Rb₂Se₆Y₂Zr (C2/m, No. 12) by r2SCAN+rVV10 -> shortest Zr–Se bond length 2.72 Å, shortest Y–Se bond length 2.85 Å, shortest Rb–Se bond length 3.39 Å
FeInO (P4/mmm, No. 123) by r2SCAN+rVV10 -> shortest Fe–O bond length 2.02 Å, distance between nearest indium atoms 2.86 Å
AgAl₂CrIr₂Ti₂ (P4̄m2, No. 115) by DFT-r2SCAN -> shortest Ti–Cr bond length 2.63 Å, shortest Ti–Ir bond length 2.63 Å, shortest Cr–Al bond length 2.65 Å, shortest Ir–Al bond length 2.65 Å, shortest Ag–Al bond length 2.67 Å
ordered Ga₀.₃₇₅Al₀.₆₂₅ (Fmmm, No. 69) by DFT-r2SCAN -> shortest Ga–Al bond length 2.82 Å, distance between nearest aluminum atoms 2.83 Å
Al₄IrPd₃ (P4/mmm, No. 123) by DFT-r2SCAN -> shortest Ir–Al bond length 2.61 Å, shortest Pd–Al bond length 2.63 Å
CY₃Zn (Pm3̄m, No. 221) by DFT-r2SCAN -> shortest Y–C bond length 2.44 Å, shortest Y–Zn bond length 3.45 Å
CuNa₂S₄Si (I4̄, No. 82) by DFT-r2SCAN -> shortest Si–S bond length 2.13 Å, shortest Cu–S bond length 2.28 Å, shortest Na–S bond length 2.73 Å
Fe₃Hf₂Si₄ (Cmce, No. 64) by DFT-r2SCAN -> shortest Fe–Si bond length 2.29 Å, shortest Hf–Si bond length 2.73 Å
BaInMgSr (F4̄3m, No. 216) by DFT-r2SCAN -> shortest Ba–In bond length 3.64 Å, shortest Ba–Mg bond length 3.64 Å, shortest Sr–Mg bond length 3.64 Å
HfPd₃Sc₂ (Cmmm, No. 65) by DFT-r2SCAN -> shortest Hf–Pd bond length 2.75 Å, shortest Sc–Pd bond length 2.85 Å
InSSc₃ (Pm3̄m, No. 221) by DFT-r2SCAN -> shortest Sc–S bond length 2.40 Å, shortest Sc–In bond length 3.40 Å
Ba3CdPtO6 (R-3c) by DFT-r2SCAN -> shortest Pt–O bond length 2.05 Å, shortest Cd–O bond length 2.36 Å, shortest Ba–O bond length 2.68 Å
BaIrNiZn (R3m, No. 160) by DFT-r2SCAN -> shortest Ni–Ir bond length 2.48 Å, shortest Ir–Zn bond length 2.50 Å, shortest Ba–Ni bond length 3.05 Å
Ag₂SbTe₂ (Pm, No. 6) by r2SCAN+rVV10 -> shortest Ag–Sb bond length 2.78 Å, shortest Ag–Te bond length 2.79 Å
Rb2KUBr6 (C2/m) by r2SCAN+U -> shortest U–Br bond length 2.92 Å, shortest K–Br bond length 3.20 Å, shortest Rb–Br bond length 3.45 Å
C₂Nb₃ (P3̄m1, No. 164) by DFT-r2SCAN -> shortest Nb–C bond length 2.17 Å